Calculated properties

Q: What does r2SCAN+rVV10//rev-vdW-DF2 give for the reaction CH2C* → CHC* + H* on Sc/Si-terminated ScSi(010) (axes c < a < b) (remark: not checked against measurements)?
A: The reaction energy (each species adsorbed separately) is 0.18 eV.

Q: What does r2SCAN give for a Si atom occupying an O lattice site in ordered Mg0.5Zn0.5O (Pmc2_1) (chemically ordered alloy, host site 2a with 2 Mg/2 Zn coordination, d_avg = 1.98 Å) (remark: the spin is unsure)?
A: The unpaired electrons (charge +6) is 0.0, the unpaired electrons (charge +4) is 0.0, the unpaired electrons (charge +3) is 1, the unpaired electrons (charge +2) is 0.0 and the local moment on the Si atom (charge +3, in its PAW sphere) is 0.15 μB.

Q: What does RPBE on r2SCAN+rVV10 geometries give for a shorted capacitor of polar (Pca21) Hf0.5Zr0.5O2 (001) between Mo(110) electrodes (8 cation planes thick, ordered alloy, bcc Mo strained to fit the film, abrupt single-domain model, polarization counted from cubic fluorite, with Hf in place of all the outermost cations at its top interface, polarized away from the top interface) (remark: not checked against measurements)?
A: The out-of-plane electric field in the film (negative if it opposes the polarization) is 0.5 MV/cm.

Q: What does B3LYP-D4/C-PCM give for TS2 for NH3-assisted Ge–Si hydrolysis of GeH(OH)2-SiH3 (SiGe cluster model) in water (3 further explicit waters, etchant at 1 mol/L, associative path; at this point: Ge-Si breaks)?
A: The Ge-Si distance (bond to the leaving group) is 3.364 Å and the magnitude of the imaginary frequency is 96 cm-1.

Q: What does BEEF-vdW on rev-vdW-DF2 geometries give for an ordered monolayer of the thiol C8H18S (R-SH → RS* + H*, R = octyl, H* on a surface anion) on bare RuO2(110) (3.4 molecules per nm², 2 per cell) (remark: not checked against measurements; r2SCAN+rVV10's magnetism here may be an artefact)?
A: The work function of the uncoated surface is 5.79 eV.

Q: What does r2SCAN on r2SCAN+rVV10 geometries give for 2H-stacked MoS2 (P63/mmc) in which vanadium substitutes for 3.12% of the molybdenum atoms (impurity density 5.8×10²⁰ cm⁻³) (layered crystal in bulk form, neutral dopant superlattice, r2SCAN+rVV10 cell parameters of the undoped host, SOC excluded) (remark: not checked against measurements)?
A: The energy of the conduction valley at K relative to the band edge (undoped host) is 0.064 eV and the change on doping in the energy of the conduction valley at K relative to the band edge is -0.018 eV.

Q: What does r2SCAN on r2SCAN+rVV10 geometries give for a surface Zr atom (bonded to 6 O, and to N of the adsorbate; 1.5 Å below the adsorbate-free surface's top heavy atom; one of 2 alike) beside intact adsorbed Sn(NMe2)4 on hydroxylated (-111) surface of monoclinic ZrO2 with 4.5 bridging OH groups per nm² (at a coverage of 0.75/nm²) (remark: a bond of the surface opens)?
A: The Bader charge of Zr (ground state) is 2.65 e and the range of the initial-state Zr 3d5/2 shifts over the like atoms (highest less lowest) is 0.22 eV.

Q: What does ωB97X-D3(BJ) give for the gas-phase oxidative addition Ir(MeCp) + GeH4 → IrH(GeH3)(MeCp)?
A: The Hirshfeld charge on the Ir in the product is 0.07 e.